First-principles data

Crystal & Space group & System & Theory & net magnetic moment μ [μB per atom] \\
\hline
tetragonal MnKNaF$_{4}$ & I4mm & - & DFT (r2SCAN) & 0.71 \\
orthorhombic HFeO$_{2}$ & Pmn2$_{1}$ & [100], [001] shear strain component = +6.75% & DFT-LDA & 0.25 \\
VS$_{2}$ (vanadium disulfide) & - & nanosheet, +1% equibiaxial in-plane strain & DFT (PBE) & 0.33 \\
orthorhombic MnAg$_{6}$O$_{5}$ & Cmcm & - & DFT (r2SCAN) & 0.00 \\